TiF2 adsorbed on Al-terminated Al3Ti(110) precovered with 10.7 C per nm² (1.4 nm² cell) was studied in rev-vdW-DF2 (remark: the surface itself rearranges; the layer rearranges into a lower form than its reference; an adsorbed state may be short-lived; the layer has a lower arrangement that the search missed; may include a further rebuilding of the surface), where its shortest Ti–Al bond length between adsorbate and surface equals 2.45 Å, its shortest titanium-titanium bond from adsorbate to surface equals 2.92 Å, its shortest F–Al bond length between adsorbate and surface equals 1.79 Å and its longest intra-adsorbate Ti-F bond length equals 2.11 Å. Within rev-vdW-DF2, atomic Ti adsorbed on Al-terminated γ-TiAl(110) precovered with 17.5 Al per nm² (surface cell area 1.37 nm²) is found to have a shortest Ti–Al bond length between adsorbate and surface of 2.59 Å.